DFT results

Task: estimate the LDA result for ZnAuNi2 (P4/mmm) (pressurized to 2.5 GPa).
Answer: volume 12.1 Å³ per atom

Q: What does r2SCAN give for Al5In2P3As4 (R3m) (pressurized to 3 GPa)?
A: The theoretical band gap is 1.03 eV.

Q: What does r2SCAN give for AlZn3La (I4mm) (uniaxial strain ε = +0.8% along [110])?
A: The volume is 19.8 Å³ per atom.

Task: estimate the r2SCAN result for MgPbS2 (P3m1) (pressurized to 2 GPa).
Answer: change in volume -4.374 %

Q: What does SevenNet-0 (machine-learned potential) give for InFeSi2 (Cmcm) (remark: doubtful: it relaxed to a cell whose proportions differ from the given one's by over 8%)?
A: The shear modulus (Hill average) is 15.57 GPa, the Young's modulus (Hill average) is 44.53 GPa, the Poisson's ratio (Hill average) is 0.430, the longitudinal speed of sound in a polycrystal is 4.582 km/s, the transverse speed of sound in a polycrystal is 1.603 km/s and the elastic Debye temperature is 217.4 K.

Q: What does PBEsol give for SrPdNiGa5 (Imm2) (+6.75% shear strain between [100] and [001])?
A: The density of states within about 0.2 eV of the Fermi level is 0.306 states/eV per atom, the energy relative to the unstrained cell is 10.04 meV/atom and the shear stress is 2.708 GPa.

Q: What does PBEsol give for Ga2AlPd3Gd3 (Amm2) (in the Gd3Ni3AlGa2 lattice)?
A: The net magnetic moment is 2.37 μB per atom.

Q: What does LDA give for Ba4Mg3Zn (P4/mmm)?
A: The formation energy is -0.09 eV per atom.

Task: estimate the SevenNet-l3i5 (machine-learned potential) result for Cu2Ru3 (R-3m).
Answer: shear modulus (Hill average) 52.65 GPa, Young's modulus (Hill average) 145.4 GPa, elastic constant C11 329.3 GPa, elastic constant C12 201.2 GPa, elastic constant C13 123.1 GPa and elastic constant C33 299.1 GPa

In experiments on unstrained Ga2Sr3As4 (C2/c), the density is 4.847 g/cm³ (single crystal, 200 K, calculated from X-ray cell).
Q: What does r2SCAN give for Ga2Sr3As4 (C2/m) (uniaxial strain ε = +0.5% along [010])?
A: The lattice constant a is 14.25 Å, the lattice constant b is 4.270 Å, the lattice constant c is 10.26 Å, the density is 4.699 g/cm³, the mean distance to the nearest neighbour is 2.651 Å and the shortest distance from As to its first shell of neighbours is 2.406 Å.

Task: estimate the OFR2 result for FeYC2 (P4/nmm) (in the LuFeC2 lattice).
Answer: density of states within about 0.2 eV of the Fermi level 0.442 states/eV per atom, spin polarisation near the Fermi level -48.66 % and largest spin moment on one atom 1.004 μB

Q: What does PBEsol give for Ni2Pt2Pd3Mn3 (P4mm)?
A: The formation energy is -0.05 eV per atom.

Task: estimate the HSEsol result for PdNiBaP4 (I-4m2) (uniaxial strain ε = -1.5% along [100]).
Answer: theoretical band gap 0.00 eV

Q: What does r2SCAN give for Ag3Cu3La2Sr (P-62m)?
A: The formation energy is -0.19 eV per atom.

Task: estimate the rev-vdW-DF2 result for Li2TeBr6 (R-3) (remark: without LO-TO splitting).
Answer: highest zone-center phonon frequency 264 cm⁻¹

Q: What does HSE06 give for AgCo3Fe (Cmcm)?
A: The density of states within about 0.2 eV of the Fermi level is 0.313 states/eV per atom, the spin polarisation near the Fermi level is -37.35 % and the largest spin moment on one atom is 3.297 μB.